Simulation summary

1. Nb4Mo5 (space group No. 164), neutral vacancy on the Mo sublattice (V_Mo) (next to 8 Nb), Nb-rich case, periodic cell with 36 atoms: r2SCAN+SOC (remark: doubtful: it includes the strain energy of another functional's geometry) formation energy 2.86 eV
2. (1 1 0) Co2PtNi2 surface (space group No. 139), slab thickness = 5.5 Å: PET-OMat-S (machine-learned potential) surface energy 2.27 J/m2
3. Ag4Au4Ga2Sb (space group C2/m): LDA volume 16.9 Å³/atom
4. AgInBi (space group Immm), (100) surface, 8.3 Å film: SOGGA work function 4.08 eV
5. (1 0 0) NaBaAgSnSe4 surface (space group No. 82), slab thickness = 7.4 Å: HSE06 mean distance to the nearest neighbour 2.685 Å, distance between the film's outermost nuclei 6.995 Å, shortest distance between two atoms 2.494 Å
6. Eu4Zn7CuGa8 (space group No. 121): r2SCAN (remark: not the ground state) volume 19.0 Å³/atom
7. (0001) cadmium oxide surface (space group No. 194), slab thickness = 11.8 Å: PBEsol ionization energy 5.24 eV
8. MgCd3HgSeTe4 (space group No. 1): HSE06 calculated band gap 1.48 eV